Crystal, Space group, System, Theory, Result
interstitial O at the Σ5 (210)[001] symmetric tilt grain boundary in CsCl-type RuAl, -, 2.51 solute atoms per nm², DFT-r2SCAN, "minimum O-Al distance 1.80 Å; minimum O-Ru distance 2.12 Å; Bader charge on the oxygen solute -1.58 e; grain boundary expansion relative to the clean boundary, measured along the boundary normal 0.18 Å"
PtAl₂, "Fm3̄m, cubic", "O bound to the Al vacancy, O coordinated by 3 Al, one Pt displaced from its lattice site onto the Al sublattice", DFT-r2SCAN, minimum O-Al distance 1.82 Å; distance from O to the nearest ideal Pt lattice site (vacant) 1.26 Å
interstitial O at the Σ11 (113)[1-10] symmetric tilt grain boundary in L12 Al3Sc, -, with 1.81 solute atoms per square nanometre, DFT-r2SCAN, "minimum O-Al distance 1.82 Å; minimum O-Sc distance 2.11 Å; Bader charge on the oxygen solute -1.76 e; grain boundary expansion relative to the clean boundary, measured along the boundary normal 0.11 Å"
interstitial O at the Σ3 (111)[1-10] symmetric tilt grain boundary in CsCl-type NiAl, -, 1.76 solute atoms per nm², DFT-r2SCAN, "minimum O-Al distance 1.86 Å; minimum O-Ni distance 2.02 Å; Bader charge on the oxygen solute -1.66 e; grain boundary expansion relative to the clean boundary, measured along the boundary normal 0.05 Å"
CuAl₂, "I4/mcm, tetragonal", "interstitial O paired with Ti substituting for Al, θ phase structure, 96-site supercell, 3.68 Å apart, sharing 1 host neighbour, O beside 4 Al", DFT-r2SCAN, minimum O-Al distance 1.91 Å
TiAl3, I4/mmm, "interstitial O, most stable site, O next to 3 Al and 2 Ti", DFT-r2SCAN, minimum O-Al distance 1.84 Å; minimum O-Ti distance 2.10 Å; distance between the O atom and the closest Al site of the perfect lattice 1.59 Å